Relaxed structures from a DFT study of CHCHCCH adsorbed on Al-terminated NiAl(100)

They can include metastable forms and reference structures, such as a clean host or a free molecule. Learned potentials proposed many of the starting structures, and made any amorphous part.

A slab (Al48C4H3Ni36), relaxed in rev-vdW-DF2 with the first 48 atoms held:
91
Lattice="10.3862 0 0 -3.9947 9.5872 0 0 0 25" pbc="T T F"
Al 1.997 0.4 6
Al 5.992 1.198 6
Al -0.399 1.997 6
Al 3.595 2.796 6
Al 7.59 3.595 6
Al 1.198 4.394 6
Al 5.193 5.193 6
Al -1.198 5.992 6
Al 2.796 6.791 6
Al 6.791 7.59 6
Al 0.399 8.389 6
Al 4.394 9.188 6
Ni 0 0 7.44
Ni 3.995 0.799 7.44
Ni 7.989 1.598 7.44
Ni 1.598 2.397 7.44
Ni 5.593 3.196 7.44
Ni -0.799 3.995 7.44
Ni 3.196 4.794 7.44
Ni 7.19 5.593 7.44
Ni 0.799 6.392 7.44
Ni 4.794 7.19 7.44
Ni -1.598 7.989 7.44
Ni 2.397 8.788 7.44
Al 1.997 0.4 8.881
Al 5.992 1.198 8.881
Al -0.399 1.997 8.881
Al 3.595 2.796 8.881
Al 7.59 3.595 8.881
Al 1.198 4.394 8.881
Al 5.193 5.193 8.881
Al -1.198 5.992 8.881
Al 2.796 6.791 8.881
Al 6.791 7.59 8.881
Al 0.399 8.389 8.881
Al 4.394 9.188 8.881
Ni 0 0 10.321
Ni 3.995 0.799 10.321
Ni 7.989 1.598 10.321
Ni 1.598 2.397 10.321
Ni 5.593 3.196 10.321
Ni -0.799 3.995 10.321
Ni 3.196 4.794 10.321
Ni 7.19 5.593 10.321
Ni 0.799 6.392 10.321
Ni 4.794 7.19 10.321
Ni -1.598 7.989 10.321
Ni 2.397 8.788 10.321
Al 2.768 6.762 11.732
Al 4.414 9.217 11.724
Al 1.993 0.385 11.806
Al 5.969 1.259 11.786
Al -0.415 1.979 11.777
Al 3.604 2.794 11.798
Al 7.585 3.59 11.806
Al 1.209 4.418 11.773
Al 5.219 5.127 11.775
Al -1.199 6.006 11.808
Al 6.867 7.601 11.79
Al 0.333 8.385 11.795
Ni 4.832 7.162 12.947
Ni 2.371 8.812 12.994
Ni 1.561 2.416 13.193
Ni -0.758 3.979 13.216
Ni 3.995 0.789 13.263
Ni 7.925 1.582 13.315
Ni 3.286 4.79 13.284
Ni 7.166 5.606 13.256
Ni 0.743 6.471 13.34
Ni 6.398 9.523 13.32
Ni 5.593 3.208 13.471
Ni -1.583 8.004 13.517
Al 2.813 6.808 14.459
Al 4.327 9.095 14.481
Al -0.422 1.967 14.604
Al 1.231 4.419 14.581
Al 1.991 0.473 14.672
Al 5.993 1.123 14.736
Al 3.533 2.783 14.655
Al 7.644 3.619 14.663
Al -1.226 5.928 14.672
Al 5.195 5.308 14.783
Al 6.667 7.557 14.763
Al 0.556 8.447 14.807
C 3.847 7.626 15.945
C 5.182 6.933 16.125
C 1.856 9.248 16.23
C 3.174 8.661 16.62
H 5.365 0.123 17.107
H 5.527 6.84 17.171
H 3.627 9.089 17.533

A slab (Al48C4H3Ni36), relaxed in rev-vdW-DF2 with the first 48 atoms held:
91
Lattice="10.3862 0 0 -3.9947 9.5872 0 0 0 25" pbc="T T F"
Al 1.997 0.4 6
Al 5.992 1.198 6
Al -0.399 1.997 6
Al 3.595 2.796 6
Al 7.59 3.595 6
Al 1.198 4.394 6
Al 5.193 5.193 6
Al -1.198 5.992 6
Al 2.796 6.791 6
Al 6.791 7.59 6
Al 0.399 8.389 6
Al 4.394 9.188 6
Ni 0 0 7.44
Ni 3.995 0.799 7.44
Ni 7.989 1.598 7.44
Ni 1.598 2.397 7.44
Ni 5.593 3.196 7.44
Ni -0.799 3.995 7.44
Ni 3.196 4.794 7.44
Ni 7.19 5.593 7.44
Ni 0.799 6.392 7.44
Ni 4.794 7.19 7.44
Ni -1.598 7.989 7.44
Ni 2.397 8.788 7.44
Al 1.997 0.4 8.881
Al 5.992 1.198 8.881
Al -0.399 1.997 8.881
Al 3.595 2.796 8.881
Al 7.59 3.595 8.881
Al 1.198 4.394 8.881
Al 5.193 5.193 8.881
Al -1.198 5.992 8.881
Al 2.796 6.791 8.881
Al 6.791 7.59 8.881
Al 0.399 8.389 8.881
Al 4.394 9.188 8.881
Ni 0 0 10.321
Ni 3.995 0.799 10.321
Ni 7.989 1.598 10.321
Ni 1.598 2.397 10.321
Ni 5.593 3.196 10.321
Ni -0.799 3.995 10.321
Ni 3.196 4.794 10.321
Ni 7.19 5.593 10.321
Ni 0.799 6.392 10.321
Ni 4.794 7.19 10.321
Ni -1.598 7.989 10.321
Ni 2.397 8.788 10.321
Al -1.193 6.01 11.723
Al 1.984 0.401 11.783
Al 6.032 1.206 11.774
Al -0.395 1.938 11.803
Al 3.601 2.8 11.779
Al 7.577 3.571 11.753
Al 1.218 4.391 11.75
Al 5.124 5.192 11.758
Al 2.809 6.786 11.8
Al 6.77 7.654 11.787
Al 0.411 8.366 11.762
Al 4.421 9.212 11.824
Ni 7.12 5.61 13.014
Ni -0.781 3.982 13.053
Ni 4.057 0.785 13.165
Ni 1.58 2.38 13.215
Ni -1.619 8.024 13.197
Ni 2.402 8.785 13.209
Ni 5.599 3.196 13.297
Ni 3.113 4.756 13.321
Ni 0.816 6.316 13.345
Ni 4.848 7.25 13.335
Ni 8.053 1.689 13.388
Ni -3.946 9.524 13.579
Al -1.234 5.998 14.455
Al 6.011 1.195 14.612
Al 3.594 2.744 14.62
Al 7.609 3.753 14.613
Al 5.15 5.187 14.554
Al 2.806 6.805 14.64
Al 0.401 8.38 14.588
Al 2.112 0.42 14.663
Al 1.111 4.306 14.709
Al 4.334 9.213 14.684
Al -0.372 2.069 14.778
Al 6.896 7.37 14.827
C -1.995 4.916 16.1
C -2.416 6.305 16.216
C 0.018 3.357 16.321
C -0.847 4.394 16.786
H -1.925 6.87 17.032
H 0.738 3.013 17.08
H -0.562 4.904 17.723
